{"formula": "amorphous HfO2 with 6.7 OH per nm²", "case": "HfCl4 adsorbed on a full inhibitor layer of butyltrihydroxysilane (bound by Si(nBu)(OH)3 + OH* → SiC4H11O3* + H2O; 4.2 per nm²), less one molecule per cell,, 1.19 nm² cell", "xc": "transition-state theory on ωB97M-V//r2SCAN+rVV10", "remark": "not checked against measurements; one patch of a glass that a learned potential made; the reference layer relaxed to a lower form; with estimated vibrations", "Arrhenius activation energy of molecular desorption (250 °C) [eV]": 1.78, "log10 of the rate constant of molecular desorption in s⁻¹ (150 °C)": -3.9, "log10 of the rate constant of molecular desorption in s⁻¹ (250 °C)": 0.1, "log10 of the rate constant of molecular desorption in s⁻¹ (350 °C)": 2.9}
{"formula": "bare NiAl(110)", "case": "reaction HfCp(NMe2)3 → C11H22HfN3* + H* (by C-H scission; HfCp(NMe2)3 = (cyclopentadienyl)tris(dimethylamido)hafnium), 0.92 nm² cell, gas at 10 Pa", "xc": "transition-state theory on rev-vdW-DF2//r2SCAN+rVV10", "remark": "this method missed its lab check on sticking probabilities", "log10 of the reverse rate constant in s⁻¹ (250 °C)": 5.4, "log10 of the reaction probability per collision (250 °C)": -7.8}
{"formula": "clean Ru(0001)", "case": "tetrakis(dimethylamido)hafnium adsorbed on a full inhibitor layer of butyl(dimethylamino)dimethylsilane (bound by SiMe2(nBu)(NMe2) → SiC8H20N* + ½ H2; 1.9 per nm²), less one molecule per cell,, lateral cell area: 1.57 nm²", "xc": "transition-state theory on rev-vdW-DF2//r2SCAN+rVV10", "remark": "not checked against measurements; the inhibitors move aside, over an unknown barrier; with estimated vibrations", "Arrhenius activation energy of molecular desorption (250 °C) [eV]": 1.85, "log10 of the rate constant of molecular desorption in s⁻¹ (150 °C)": 1.6, "log10 of the rate constant of molecular desorption in s⁻¹ (250 °C)": 5.8, "log10 of the rate constant of molecular desorption in s⁻¹ (350 °C)": 8.6}
{"formula": "amorphous Si3N4 with 4.3×10¹⁴ cm⁻² NH2 and 4.3×10¹⁴ cm⁻² NH", "case": "dicobalt hexacarbonyl tert-butylacetylene adsorbed, 1.16 nm² periodic slab, gas held at 10 Pa", "xc": "transition-state theory on optB88-vdW//r2SCAN+rVV10", "remark": "not checked against measurements; a lower, reacted state exists; one patch of a glass that a learned potential made; the slab has a lower form", "log10 of the equilibrium fractional coverage by the intact molecule, ignoring reactions (250 °C)": -4.7}
{"formula": "clean Cu(111)", "case": "reaction RuO4 → RuO3* + O* at a full inhibitor layer of butanethiol (bound by BuSH → C4H9S* + ½ H2; 6.1 per nm²), 1.48 nm² periodic slab, gas held at 10 Pa", "xc": "transition-state theory on optB88-vdW//r2SCAN+rVV10", "remark": "not checked against measurements; from a constrained structure, not a true saddle; includes a rearrangement of the surface; the inhibitors move aside, over an unknown barrier; the top may be a constrained point on the way into the layer; the top of the way in, as none of the reaction's own was located; with estimated vibrations", "log10 of the reverse rate constant in s⁻¹ (250 °C)": -6.1}
{"formula": "wurtzite CoO(0001) with 5.7 bridging OH per nm² (a model of cobalt's native oxide)", "case": "reaction C6H11O* + H2O → C6H12O + OH* at a full inhibitor layer of 3-hexyne (bound by hexyne + H* → C6H11*; 2.8 per nm²), 1.40 nm² cell", "xc": "r2SCAN+rVV10", "remark": "this method missed its lab check on layers' densities and losses; a higher saddle may lie on the way; the top comes before the co-reactant splits", "transition-state energy (relative to the separated reactants) [eV]": 0.33}
{"formula": "bare Si-Co-Si-terminated CoSi2(111) surface", "case": "reaction Ru(tmm)(CO)3 → Ru(tmm)(CO)2* + CO* (with further changes of bonds; Ru(tmm)(CO)3 = tricarbonyl(trimethylenemethane)ruthenium), lateral cell area: 1.10 nm²", "xc": "optB88-vdW//r2SCAN+rVV10", "remark": "r2SCAN+rVV10 missed its lab check on barriers; a higher saddle may lie on the way; a lower path may exist", "transition-state energy (relative to the separated reactants) [eV]": -1.41}
{"formula": "bare TiN(100)", "case": "reaction [CH3O3S]* + MoO2Cl2 → Cl* + [CH3O3S]MoO2Cl* at a full inhibitor layer of methanesulfonic acid (bound by MeSO3H → CH3SO3* + ½ H2; 5.6 per nm²), 1.78 nm² cell, gas at 10 Pa", "xc": "transition-state theory on optB88-vdW//r2SCAN+rVV10", "remark": "not checked against measurements; from a constrained structure, not a true saddle; its electronic state is in doubt; the final products' energy is unknown; with estimated vibrations", "log10 of the net rate per site in s⁻¹, ignoring competing reactions (250 °C)": -42.5, "log10 of the net rate per site in s⁻¹, ignoring competing reactions (400 °C)": -33.5, "log10 of the net rate per site in s⁻¹, ignoring competing reactions (550 °C)": -27.7}
{"formula": "θ-TaN(0001), with a full layer of NH in the places of the next N", "case": "MoCl5 adsorbed, 0.89 nm² periodic slab, gas held at 10 Pa", "xc": "transition-state theory on rev-vdW-DF2//r2SCAN+rVV10", "remark": "not checked against measurements; crowded by its periodic images; includes a change of the surface's moments; its electronic state is in doubt; the adsorbed molecule is an ion", "log10 of the equilibrium fractional coverage by the intact molecule, ignoring reactions (250 °C)": -0.1}
{"formula": "W(110), with half a layer of O in threefold hollows (2×1)", "case": "reaction RuCp2 → Ru(C5H5)* + C5H5* (RuCp2 = bis(cyclopentadienyl)ruthenium), 1.13 nm² cell", "xc": "rev-vdW-DF2//r2SCAN+rVV10", "remark": "r2SCAN+rVV10 missed its lab check on barriers; a lower path may exist; the saddle may be that of another motion", "activation barrier (from the adsorbed state) [eV]": 1.61, "transition-state energy (relative to the separated reactants) [eV]": 0.99}
{"formula": "bare W-terminated (0001) WC", "case": "reaction Hf(NEtMe)4 → Hf(NEtMe)3* + NEtMe* (Hf(NEtMe)4 = tetrakis(ethylmethylamido)hafnium), lateral cell area: 0.88 nm²", "xc": "rev-vdW-DF2//r2SCAN+rVV10", "remark": "not checked against measurements", "reaction energy (from the separated reactants to the adsorbed products) [eV]": -2.86}
{"formula": "amorphous SiO2 with 4.1×10¹⁴ OH/cm²", "case": "reaction Co(CO)3(NO) → Co(CO)2(NO)* + CO at a full inhibitor layer of (dimethylamino)trimethylsilane (bound by SiMe3(NMe2) + H* → SiC3H9* + C2H7N; 2.8 per nm²), 1.45 nm² periodic slab, gas held at 10 Pa", "xc": "transition-state theory on ωB97M-V//r2SCAN+rVV10", "remark": "not checked against measurements; its electronic state is in doubt; one patch of a glass that a learned potential made; the slab has a lower form; with estimated vibrations", "Arrhenius activation energy of the reaction from the adsorbed state (250 °C) [eV]": 1.14, "log10 of the rate constant of the reaction from the adsorbed state in s⁻¹ (250 °C)": 2.6, "log10 of the reverse rate constant in s⁻¹ (250 °C)": 11.2, "log10 of the reaction probability per collision (250 °C)": -10.1}
{"formula": "bare Mo(110)", "case": "reaction Si(OH)(OtBu)3 → Si(OtBu)3* + OH* (Si(OH)(OtBu)3 = tris(tert-butoxy)(hydroxy)silane) at a full inhibitor layer of butanethiol (bound by BuSH → C4H9S* + ½ H2; 5.9 per nm²), less one molecule per cell,, 1.54 nm² cell", "xc": "rev-vdW-DF2//r2SCAN+rVV10", "remark": "not checked against measurements; a structure isn't fully relaxed; a surface atom is drawn up, over an unknown barrier; from a constrained structure, not a true saddle", "transition-state energy (relative to the separated reactants) [eV]": 7.05, "activation barrier (from the adsorbed state) [eV]": 7.74, "shift of the transition-state energy by the inhibitor (inhibited less uninhibited surface, each at its best site) [eV]": 8.63}
{"formula": "clean Co(0001)", "case": "reaction MoCl5 → MoCl5* (between the inhibitors) at a full inhibitor layer of butanal (bound by butanal → C4H7O* + ½ H2; 6.1 per nm²), less one molecule per cell,, lateral cell area: 1.47 nm²", "xc": "optB88-vdW//r2SCAN+rVV10", "remark": "not checked against measurements; the adsorbed precursor is ionized, so this holds only at about one per cell; the inhibitors move aside, over an unknown barrier; the reference layer relaxed to a lower form; the top may be a constrained point on the way into the layer", "activation barrier (from the adsorbed state) [eV]": 0.60}
{"formula": "Si0.5Ge0.5(100)-(2×1), with one H on each dimer atom", "case": "reaction Si-H* + MoO2Cl2 → Si-Cl* + MoHO2Cl, 1.22 nm² cell, gas at 10 Pa", "xc": "transition-state theory on r2SCAN+rVV10", "remark": "this method missed its lab check on sticking probabilities; one random arrangement of the alloy; with estimated vibrations", "log10 of the prefactor of the reaction from the adsorbed state in s⁻¹ (250 °C)": 12.1, "log10 of the rate constant of the reaction from the adsorbed state in s⁻¹ (250 °C)": 3.3}
{"formula": "4H-SiC(0001) slab with every top-layer silicon atom terminated by one hydrogen atom", "case": "reaction Si-H* + Ru(dmbd)(CO)3 → Si-Ru(CO)3(dmbd·H)* (Ru(dmbd)(CO)3 = tricarbonyl(2,3-dimethylbutadiene)ruthenium), 0.98 nm² periodic slab, gas held at 10 Pa", "xc": "transition-state theory on r2SCAN+rVV10", "remark": "this method missed its lab check on sticking probabilities; on the hexagonally stacked one of this polytype's two terraces; with estimated vibrations", "log10 of the prefactor of the reaction from the adsorbed state in s⁻¹ (250 °C)": 13.6, "log10 of the rate constant of the reaction from the adsorbed state in s⁻¹ (250 °C)": -8.0}